{"formula": "Hf3V2N5", "sg": "Immm", "case": "on the lattice of Hf3Zr2N5", "xc": "PBEsol", "density of states within about 0.2 eV of the Fermi energy [states/eV per atom]": 0.552}
{"formula": "W2TiGeSi5", "sg": "I4mm", "case": "+3% biaxial strain in the (001) plane, other dimensions held", "xc": "PBE", "density of states within about 0.2 eV of the Fermi energy [states/eV per atom]": 0.257}
{"formula": "L12 TiNi3", "sg": "Pm-3m", "xc": "LDA", "density of states within about 0.2 eV of the Fermi energy [states/eV per atom]": 0.455, "mean Fermi velocity ⟨vF⟩ [10⁵ m/s]": 2.005}
{"formula": "Pd3Au3Sn2", "sg": "Pmm2", "xc": "PBEsol", "density of states within about 0.2 eV of the Fermi energy [states/eV per atom]": 0.404}
{"formula": "antifluorite Rh2P", "xc": "LDA", "density of states within about 0.2 eV of the Fermi energy [states/eV per atom]": 0.309, "mean Fermi velocity ⟨vF⟩ [10⁵ m/s]": 8.783}
{"formula": "FePtNi2", "sg": "R-3m", "xc": "r2SCAN+rVV10", "density of states within about 0.2 eV of the Fermi energy [states/eV per atom]": 0.973, "mean Fermi velocity ⟨vF⟩ [10⁵ m/s]": 3.521, "spin polarization P close to the Fermi level [%]": -69.18, "largest single-site spin moment (m_max) [μB]": 2.989}
{"formula": "MnCoSn", "sg": "P63/mmc", "xc": "PBE", "density of states within about 0.2 eV of the Fermi energy [states/eV per atom]": 0.766, "spin polarization P close to the Fermi level [%]": -19.03, "largest single-site spin moment (m_max) [μB]": 2.946}
{"formula": "Ge2Ga2Se5", "sg": "P-3m1", "xc": "r2SCAN+rVV10", "density of states within about 0.2 eV of the Fermi energy [states/eV per atom]": 0.138}
{"formula": "AgZn3", "sg": "P-6m2", "xc": "LDA (VWN)", "remark": "doubtful", "density of states within about 0.2 eV of the Fermi energy [states/eV per atom]": 0.209, "mean Fermi velocity ⟨vF⟩ [10⁵ m/s]": 12.34}
{"formula": "TiMg", "sg": "R-3m", "xc": "PBE", "remark": "doubtful", "density of states within about 0.2 eV of the Fermi energy [states/eV per atom]": 0.841}
{"formula": "PdCd3", "sg": "Pm-3m", "xc": "PBE", "density of states within about 0.2 eV of the Fermi energy [states/eV per atom]": 0.313, "mean Fermi velocity ⟨vF⟩ [10⁵ m/s]": 11.90, "G_VRH [GPa]": 24.90, "aggregate Young's modulus Y (VRH) [GPa]": 67.93, "elastic stiffness constant C11 [GPa]": 100.1, "elastic stiffness constant C12 [GPa]": 74.86}
{"formula": "TiSe", "sg": "P6_3/mmc", "case": "+2.4% biaxial strain in the (0001) plane, other dimensions held", "xc": "r2SCAN+rVV10", "density of states within about 0.2 eV of the Fermi energy [states/eV per atom]": 0.734, "strain energy Es [meV atom⁻¹]": 14.28, "average in-plane normal stress (+ tensile, − compressive) [GPa]": 5.300}